compound  symmetry  case  method  remark  result
orthorhombic ZnAlAsS  No. 24  bands: hse06, direction: fastest, kelvin: 300, field: 100, length: 50  ensemble Monte Carlo (on r2SCAN's valleys corrected by HSE06)  -  electron vd,max 1.533 10⁷ cm/s; field E at which electron vd reaches 90% of v_max 55 kV/cm; field Ep at the maximum of the electron velocity-field characteristic 78 kV/cm; drop in electron drift velocity from its peak to its value at twice the peak field 24 %; drift velocity of electrons in an electric field of 100 kV/cm 1.46 10⁷ cm/s; electron ⟨E⟩ at 100 kV/cm 0.382 eV
orthorhombic strontium hafnium sulfide Sr2HfS4  No. 55  -  ensemble Monte Carlo (on r2SCAN's valleys corrected by HSE06)  still rising where the simulation ends  electron vd,max 1.03 10⁷ cm/s
monoclinic NaSiS2  No. 10  bands: hse06, direction: fastest, kelvin: 300, field: 100, length: 50  ensemble Monte Carlo (on r2SCAN's valleys corrected by HSE06)  with couplings borrowed from higher states, still rising where the simulation ends  electron vd,max 2.07 10⁷ cm/s
iridarsenite (IrAs2)  P21/c  bands: hse06, direction: fastest, kelvin: 300, field: 100, length: 50, height: 0.01  ensemble Monte Carlo (on r2SCAN's valleys corrected by HSE06, with an input set by hand)  with an input chosen by hand, still rising where the simulation ends  electron vd,max 0.45 10⁷ cm/s
Ag2MgGeS4  I-4  bands: hse06, direction: fastest, kelvin: 300, field: 100, length: 50, mass: 0.24, screening: 0.07  ensemble Monte Carlo (on r2SCAN's valleys corrected by HSE06, with an input set by hand)  with an input chosen by hand  electron vd,max 1.49 10⁷ cm/s; field E at which electron vd reaches 90% of v_max 75 kV/cm; field Ep at the maximum of the electron velocity-field characteristic 100 kV/cm; drop in electron drift velocity from its peak to its value at twice the peak field 27 %; drift velocity of electrons in an electric field of 100 kV/cm 1.49 10⁷ cm/s; electron ⟨E⟩ at 100 kV/cm 0.220 eV
monoclinic yttrium aluminum selenide YAlSe3  No. 6  -  ensemble Monte Carlo (on r2SCAN's valleys corrected by HSE06)  still rising where the simulation ends  electron vd,max 1.08 10⁷ cm/s
orthorhombic magnesium zinc oxide MgZnO2  No. 33  bands: hse06, direction: fastest, kelvin: 300, field: 300, length: 50  ensemble Monte Carlo (on r2SCAN's valleys corrected by HSE06)  still rising where the simulation ends  electron vd,max 2.53 10⁷ cm/s
monoclinic magnesium cadmium telluride MgCd2Te3  No. 9  bands: hse06, direction: fastest, kelvin: 300, field: 100, length: 50, height: 0.42  ensemble Monte Carlo (on r2SCAN's valleys corrected by HSE06, with an input set by hand)  with an input chosen by hand  electron vd,max 1.20 10⁷ cm/s; field E at which electron vd reaches 90% of v_max 15 kV/cm; field Ep at the maximum of the electron velocity-field characteristic 20 kV/cm; drop in electron drift velocity from its peak to its value at twice the peak field 33 %; drift velocity of electrons in an electric field of 100 kV/cm 0.57 10⁷ cm/s; electron ⟨E⟩ at 100 kV/cm 0.555 eV
YGaN2  Pna21  bands: hse06, direction: fastest, kelvin: 300, field: 100, length: 50  ensemble Monte Carlo (on r2SCAN's valleys corrected by HSE06)  -  electron vd,max 1.68 10⁷ cm/s; field E at which electron vd reaches 90% of v_max 130 kV/cm; field Ep at the maximum of the electron velocity-field characteristic 210 kV/cm; drop in electron drift velocity from its peak to its value at twice the peak field 31 %; drift velocity of electrons in an electric field of 100 kV/cm 1.39 10⁷ cm/s; electron ⟨E⟩ at 100 kV/cm 0.070 eV